DFT results

compound, symmetry, case, method, remark, result
MgZnAsCl, -, "sheet, +0.5% biaxial strain in its plane", PET-OMAD-S+D3(BJ) (machine-learned potential), -, "energy relative to the unstrained cell 0.477 meV/atom; mean in-plane stress, positive in tension 0.457 N/m"
ordered Hf₀.₅Zr₀.₅SiO₄, "I4̄m2, No. 119", (110)-plane biaxial strain: -1.5%, PET-OMat-S (machine-learned potential), -, "energy relative to the unstrained cell 5.081 meV/atom; mean in-plane stress, positive in tension -4.941 GPa"
alpha-cristobalite SiO₂, -, (001)-plane biaxial strain: +1.2%, non-SCC DFTB (tight binding), -, "energy relative to the unstrained cell 0.839 meV/atom; mean in-plane stress, positive in tension 0.843 GPa"
MoW₂NbS₈, "P3m1, No. 156", (0001)-plane biaxial strain: +2%, PBE+D3(BJ), -, "energy relative to the unstrained cell 11.44 meV/atom; mean in-plane stress, positive in tension 5.248 GPa"
ordered Cd₀.₅Zn₀.₅O, "P3m1, No. 156", (101̄0)-plane biaxial strain: -0.75%, HSEsol, doubtful: it includes the strain energy of another functional's geometry, energy relative to the unstrained cell -1.257 meV/atom
ordered Hf₀.₂₅Zr₀.₇₅O₂, "P4̄m2, No. 115", [001] axis strained uniaxially by +1.2%, PET-OMat-S (machine-learned potential), -, "energy relative to the unstrained cell 1.221 meV/atom; uniaxial stress, positive in tension 2.798 GPa"
MoHfLi₂O₆, "R3, No. 146", (0001)-plane biaxial strain: +1.6%, AM05, -, "energy relative to the unstrained cell 4.736 meV/atom; mean in-plane stress, positive in tension 4.483 GPa"
Au₂Pt₃Ag, "C2, No. 5", (001)-plane biaxial strain: -0.8%, EAM (force field), -, "energy relative to the unstrained cell 1.771 meV/atom; mean in-plane stress, positive in tension -2.291 GPa"
ordered Sn₀.₅Ge₀.₅, "Pmna, No. 53", (001)-plane biaxial strain: +0.5%, GFN1-xTB (tight binding), -, "energy relative to the unstrained cell 0.423 meV/atom; mean in-plane stress, positive in tension 0.363 GPa"
ordered InP₀.₂As₀.₈, "I4̄, No. 82", [100] axis strained uniaxially by -3%, LDA, -, "energy relative to the unstrained cell 4.308 meV/atom; uniaxial stress, positive in tension -1.614 GPa"
CuMg₂O₃, "Immm, No. 71", "under uniaxial strain of +1.6% in the [010] direction, other dimensions fixed", MACE-MPA-0 (machine-learned potential), -, "energy relative to the unstrained cell 1.782 meV/atom; uniaxial stress, positive in tension 3.585 GPa"
SnGeSiN₄, "P2₁/m, No. 11", -3% biaxial (001) strain at constant perpendicular cell length, LDA, -, "energy relative to the unstrained cell 32.02 meV/atom; mean in-plane stress, positive in tension -13.85 GPa"
Heusler SnCo₂Ti, -, [110] axis strained uniaxially by -1%, PET-OMat-S (machine-learned potential), -, "energy relative to the unstrained cell 1.036 meV/atom; uniaxial stress, positive in tension -2.320 GPa"
brucite-type H₂CdO₂, -, +1% biaxial (0001) strain at constant perpendicular cell length, PBE+D3(BJ), -, "energy relative to the unstrained cell 0.850 meV/atom; mean in-plane stress, positive in tension 1.575 GPa"
ordered Ge₀.₅Si₀.₅O₂, "P2₁/c, No. 14", [010] axis strained uniaxially by +1%, rigid-ion Morse (force field), -, "energy relative to the unstrained cell 0.905 meV/atom; uniaxial stress, positive in tension 3.286 GPa"
Hg₃S₂Se, "C2, No. 5", (001)-plane biaxial strain: +2%, PET-OMAD-S+D3(BJ) (machine-learned potential), -, "energy relative to the unstrained cell 2.515 meV/atom; mean in-plane stress, positive in tension 0.875 GPa"
SiGe, Pmma, -1% biaxial strain in the (100) plane, Tersoff (force field), -, "energy relative to the unstrained cell 2.533 meV/atom; mean in-plane stress, positive in tension -1.932 GPa"
wurtzite GaSb, "P6₃mc, No. 186", (0001)-plane biaxial strain: -1%, r2SCAN, -, "energy relative to the unstrained cell 2.752 meV/atom; mean in-plane stress, positive in tension -1.385 GPa"
Ca₂NI, "R3̄m, No. 166", [112̄0] axis strained uniaxially by -2%, PBEsol+D3(BJ), -, "energy relative to the unstrained cell 3.288 meV/atom; uniaxial stress, positive in tension -2.526 GPa"
PdPtGeSi, "Pm, No. 6", [100] axis strained uniaxially by -2%, PET-OMat-S (machine-learned potential), -, "energy relative to the unstrained cell 1.612 meV/atom; uniaxial stress, positive in tension -1.541 GPa"
ordered PtGe₀.₅Si₀.₅, "Pmn2₁, No. 31", (010)-plane biaxial strain: +0.5%, SevenNet-l3i5 (machine-learned potential), -, "energy relative to the unstrained cell 0.297 meV/atom; mean in-plane stress, positive in tension 0.584 GPa"
CoFe₃S₂Se₂, "Pm, No. 6", [100] axis strained uniaxially by -3%, PET-OMat-S (machine-learned potential), -, "energy relative to the unstrained cell 7.343 meV/atom; uniaxial stress, positive in tension -6.159 GPa"
Ni₃PdSi₄, "Pm, No. 6", (100)-plane biaxial strain: +1.5%, GFN1-xTB (tight binding), doubtful: it relaxed to a cell whose proportions differ from the given one's by over 8%, "energy relative to the unstrained cell 2.443 meV/atom; mean in-plane stress, positive in tension 1.296 GPa"
γ-TiH, "P4₂/mmc, No. 131", (001)-plane biaxial strain: -2.4%, MACE-MPA-0 (machine-learned potential), -, "energy relative to the unstrained cell 4.361 meV/atom; mean in-plane stress, positive in tension -3.154 GPa"